DFT-LDA run on Al₆ScTi (space group P4/mmm), Cd(Al) (next to 8 Al, 2 Sc and 2 Ti), sublattice concentration 1/24 (remark: doubtful: it includes the strain energy of another functional's geometry) finished: substitutional energy = 0.34 eV